Computed values

rev-vdW-DF2 run on Ti(NH)I adsorbate on the N/Ti-terminated TiN(100) facet finished: minimum adsorbate–surface Ti–N distance = 1.92 Å, shortest bond from adsorbate Ti to surface Ti = 2.81 Å, minimum adsorbate–surface I–Ti distance = 3.11 Å, minimum adsorbate–surface N–Ti distance = 2.07 Å, d(Ti–I) in the adsorbate = 2.70 Å, d(Ti–N) in the adsorbate = 1.82 Å